Calculated properties

- Rh2Ge/GaN(10-10): r2SCAN with HSE06 band edges (remark: this method failed its lab check) electron injection barrier 1.43 eV, hole injection barrier 1.72 eV
- single-layer Sb2Te3 on an In(001) electrode: r2SCAN+rVV10 with HSE06 band edges (remark: this method failed a lab check: a barrier's change between two contacts, against spectra) electron injection barrier -0.228 eV, hole injection barrier 0.962 eV
- a-Ga0.9Ti0.1O1.13N0.28/GaAs interface: r2SCAN with hybrid band edges (remark: a learned potential made the glass; this method failed its lab check) conduction band offset (CBO, Ga0.9Ti0.1O1.13N0.28 minus GaAs) 0.167 eV, valence band offset (VBO, barrier for holes from GaAs into Ga0.9Ti0.1O1.13N0.28) 2.562 eV
- NiAl(110) on HfO2(110) (polar orthorhombic hafnia structure): r2SCAN+rVV10 with HSE06 band edges electron injection barrier 2.29 eV